Calculated properties

According to DD-r2SCANH with spin-orbit coupling, NaZnP (P4/nmm) has a calculated VBM–CBM gap of 1.86 eV.
According to r2SCAN+rVV10, CsRbTe (P-62m, hexagonal) has a calculated VBM–CBM gap of 2.07 eV.